Computed values

formula & case & functional & remark & result \\
\hline
gaseous ZnCl(OH) & name: chloro(hydroxo)zinc & ωB97M-V//ωB97X-D3(BJ) & - & change in the cation's energy on relaxing from the neutral's geometry -0.19 eV \\
a 5-atom Pt cluster on bare α-Al2O3(0001) & unreacted with the surface & DFT-PBEsol & the same calculation in r2SCAN+rVV10 missed its lab check; the flat form isn't level & energy of the heaped or upright form less the flat-lying form -0.05 eV \\
hydrogen interstitial in the subsurface region of Rh(111) & 8 H adatoms per cell (14.2 nm⁻²), the most weakly bound one moved to its preferred subsurface site no deeper than 2.15 Å while the rest remain adsorbed & rev-vdW-DF2 & this method missed its lab check on pure metals & energy relative to H on the surface 0.68 eV \\
gas-phase reaction ZnCl2 + H2O → ZnCl(OH) + HCl & - & ωB97M(2)//ωB97M-V & not checked against measurements; the saddle lies below the separated products; the barrier from the reactants' complex may be much higher & activation enthalpy at 298 K (one step, from separated reactants) 54.8 kJ/mol \\
NH$_{2}$/NH-terminated amorphous Si$_{3}$N$_{4}$ (4.3 NH$_{2}$/nm², 4.3 NH/nm²) & tricarbonyl(trimethylenemethane)ruthenium adsorbed on a full inhibitor layer of benzenethiol (bound by PhSH + NH2* → C6H5S* + NH3; 3.4 per nm²), less one molecule per cell,, surface cell area 1.16 nm² & transition-state theory on optB88-vdW//r2SCAN+rVV10 & not checked against measurements; one patch of a glass that a learned potential made; the slab has a lower form; with estimated vibrations & log10 of the rate constant of molecular desorption in s⁻¹ (150 °C) 10.6; log10 of the rate constant of molecular desorption in s⁻¹ (250 °C) 11.9; log10 of the rate constant of molecular desorption in s⁻¹ (350 °C) 12.8 \\
Si$_{2}$N$_{2}$O (amorphous) & reaction Si-O + H2O → Si-OH + H-O of one molecule with one Si-O bond, at one 1.67 Å bond picked for a low product, with the attacked Si bonded to 2 O and 2 N, and the leaving O to 2 Si at an angle of 89° to the bond, with the molecule beside it, before it reacts & r2SCAN+rVV10 & a learned potential made the glass & distance from the attacked Si to the leaving O 1.68 Å; distance from the attacked Si to the molecule's O 1.94 Å; distance from the molecule's O to the transferred H 0.98 Å; distance from the leaving O to the transferred H 2.57 Å \\
Si4O5N2 on Si(001) & Si dangling bond (backed by three Si, a centre of the Pb family) near the interface, 0.9 Å into the Si from interface 1, total charge 0, reaction: Si-H + H′2 → Si-H′ + HH′ & r2SCAN+rVV10 + transition-state theory with a kT/h prefactor & one path at one site in one model; the same calculation in HSE06 missed its lab check & log10 of the zero-point-corrected forward rate per second (at 125 °C) -11.3; log10 of the zero-point-corrected forward rate per second (at 400 °C) -1.2; log10 of the zero-point-corrected reverse rate per second (at 125 °C) -10.1; log10 of the zero-point-corrected reverse rate per second (at 400 °C) -0.5 \\
Si dangling bond with three Si back-bonds in the near-interface region of Si(001) covered by HfO$_{2}$ & 0.7 Å into the Si from interface 2, the lower (001) face of Si against HfO2, total charge 0, reaction: Si-H → bare Si + H in a nearby bond & r2SCAN + harmonic transition-state theory & one path at one site in one model; only H's modes are counted; no tunnelling; the same calculation in HSE06 missed its lab check & kinetic isotope effect on the forward rate, hydrogen over deuterium (at 125 °C) 1.6; kinetic isotope effect on the forward rate, hydrogen over deuterium (at 400 °C) 1.5 \\